According to PBE0, Sb2Se2Te (R3m, no. 160) (+1.5% biaxial strain parallel to (0001)) (remark: doubtful: the step to a band edge, which was taken from another method's bands, may not hold here) has a theoretical bandgap energy of 0.6 eV.

According to PBE+rVV10L, SbGa2AlN4 (P-42m, no. 111) has a V/N of 13 Å³ per atom.

At the GGA-PBEsol level, Ba2TiTaO6 (P4/mmm, no. 123) (-3% biaxial strain parallel to (001)) shows a V/N of 13 Å³ per atom.

At the GGA-PBEsol level, AgCuCr2O4 (C2/m, no. 12) (remark: doubtful) shows a m_e* of 0.65 m_e.

At the MACE-MPA-0 (machine-learned potential) level, CoPt3Ge4 (Pm) (-0.8% biaxial strain in the (010) plane) shows a V/N of 16 Å³ per atom.

At the optB88-vdW level, a 2D sheet of ordered MoTe1.5S0.5 shows a theoretical bandgap energy of 0.9 eV.

At the PET-OMat-S (machine-learned potential) level, PbCaH4 (Pmn2_1, no. 31) (remark: without LO-TO splitting) shows a highest-frequency Γ mode without LO–TO splitting of 1003 cm-1.

At the PET-MAD-S 1.6 (machine-learned potential) level, ordered Sn0.3125Ge0.0625Si0.625 (P2, no. 3) (remark: without LO-TO splitting) shows a highest-frequency Γ mode without LO–TO splitting of 452 cm-1.

According to GGA-PBEsol, Mg6SeTe5 (P3m1) has a directionally averaged hole effective mass (harmonic mean) of 0.478 m_e.

According to GGA-PBE, Sc2Co2N3Cl3 (P-6m2, no. 187) (remark: not the ground state) has a volumetric mass density of 3.877 g/cm^3, an average nearest-neighbor distance ⟨d_NN⟩ of 2.162 Å, an a-axis length of 3.517 Å, a length of lattice vector c of 14.24 Å and an avg. 1NN shell distance (Co site) of 2.022 Å.

According to PBE+U, Lu3CrO6 (Cmc21) has a maximum spin magnetic moment on a single atom of 2.910 μ_B.

According to MACE-MPA-0+D3(BJ) (machine-learned potential), Sn5O6 (P2_1/c, no. 14) has a V/N of 18 Å³ per atom.